formula  case  theory  remark  mean energy of the majority-spin Ge s level in the conduction band (above the valence band edge) [eV]  bottom of the majority-spin Ge s level in the conduction band (above the valence band edge) [eV]  top of the majority-spin Ge s level in the conduction band (above the valence band edge) [eV]  filling of the majority-spin Ge s level in the conduction band [%]  share on Ge of the majority-spin Ge s level in the conduction band [%]
AlP (F-43m) with a substitutional germanium concentration of 1.5×10²¹ cm⁻³ (6.25% of the aluminum sublattice)  periodic dopants in the neutral charge state, lattice vectors of the r2SCAN-relaxed undoped host, spin-orbit effects omitted  TASK on r2SCAN geometries  not checked against measurements; its carriers are neither clearly free nor bound  2.50  2.31  2.59  86  31